Simulation summary

KGdMgTe₃ in Cmcm; r²SCAN+rVV10; Weiss temperature θ_W -7.5 K
brannerite-type ZnV2O6 in C2/m, Si on V's site, in the growth that favours it most; r²SCAN with HSE06 band edges; defect formation enthalpy with the Fermi energy at midgap 2.02 eV
Mg₂MnIrO₆ in R3; r²SCAN+U; principal EFG component V_zz at the Mn site 0.22 ×10²¹ V/m²; magnitude of e²qQ/h at the Mn site 1.72 MHz; highest NQR transition frequency for Mn 0.517 MHz; principal EFG component V_zz at the Ir site 10.6 ×10²¹ V/m²; EFG asymmetry parameter η at the Ir site 0.00
HoHO in F4̄3m; DFT-r2SCAN; percent of the area under the Raman spectrum due to the strongest band 53
YZnGe in P6₃/mmc, conduction electrons; HSE06 with spin–orbit coupling; largest ratio of power factor to scattering time at room temperature 1.0 ×10¹⁰ W/(m K² s)
Ba₂VN₃ in Cmce, vanadium self-interstitial, under the most favorable growth conditions for the defect; r²SCAN with HSE06 band edges (remark: further charges may be stable); charge-state +5 formation energy (E_F at the VB maximum) -3.27 eV; charge-state +4 formation energy (E_F at the VB maximum) -2.19 eV; charge-state +3 formation energy (E_F at the VB maximum) -1.40 eV; charge-state +2 formation energy (E_F at the VB maximum) -0.09 eV
IrPt₆Zn in C2/m, 193Ir Mössbauer spectrum; DFT-r2SCAN; Ir quadrupole splitting 0.61 mm/s; principal EFG component V_zz at the Ir site 3.44 ×10²¹ V/m²; EFG asymmetry parameter η at the Ir site 0.96
Y₂Pd₃PtAl₂ in P3m1; DFT-r2SCAN; principal EFG component V_zz at the Pt site 2.67 ×10²¹ V/m²; EFG asymmetry parameter η at the Pt site 0.00
Hf₃GeO₈ in I4̄2m, niobium-on-hafnium substitution, 4d position, fractional coordinates 0, 0.5, 0.25; r²SCAN with HSE06 band edges (remark: further charges may be stable); classical hole capture barrier from the configuration coordinate diagram (initial charge 0) 2.67 eV
InAlP₂(001) with a Rh overlayer; r²SCAN with HSE06 band edges (remark: this method failed a lab check: a barrier's change between two contacts on one III–V crystal; this method failed a lab check: a barrier's change between two nitrides or other such compounds on Si or Ge); Schottky barrier height for electrons 1.10 eV; Schottky barrier height for holes 1.13 eV
Sc₁₁Nb₃O₂₄ in P1, niobium-on-scandium antisite, Wyckoff position 1a (0.18, 0.36, 0.88); r²SCAN with HSE06 band edges (remark: further charges may be stable); classical hole capture barrier from the configuration coordinate diagram (initial charge +1) 3.25 eV
Ba3Sr2Sb3 in P63/mcm; r²SCAN+rVV10; V/N 39.7 Å^3/atom